[r²SCAN] Mg2PdTe2 [I-42d, No. 122]: magnetic moment per atom = 0.00 μB/atom